Calculated properties

With GFN1-xTB (tight binding), we obtain for aluminum arsenide (AlAs) ((110) in-plane biaxial strain of -0.8%) an energy relative to the unstrained cell of 1.026 meV/atom and a mean in-plane stress, positive in tension of -0.956 GPa.

Calculations on Ge2Si (space group I41/amd) (+3% biaxial strain in the (001) plane, other dimensions held) with optB86b-vdW yield an energy relative to the unstrained cell of 19.60 meV/atom and a mean in-plane stress, positive in tension of 4.332 GPa.

Calculations on D022 NbPd3 (space group I4/mmm) (+2.4% shear strain between [001] and [110]) with PET-OMAD-S (machine-learned potential) yield an energy relative to the unstrained cell of 3.099 meV/atom and a shear stress of 2.761 GPa.

Calculations on ordered Sc0.5In0.5N (space group P4/mmm) (+3.6% [001]/[110] shear strain) with r2SCAN meta-GGA yield an energy relative to the unstrained cell of 6.956 meV/atom and a shear stress of 5.074 GPa.